Task: estimate the PET-OMat-S (machine-learned potential) result for corundum-type indium(III) oxide (uniaxial [0001] strain of +3%).
Answer: energy difference ΔE with respect to the unstrained lattice 5.333 meV per atom and stress along the uniaxial loading direction (positive for tension) 4.329 GPa